## zincblende InAs, W_In, defect charge +1, spin magnetic moment 2 μB
PBEsol results
remark: the host's gap nearly or wholly closes in this functional
W self-force constant (same in all directions): 16.5 eV/Å²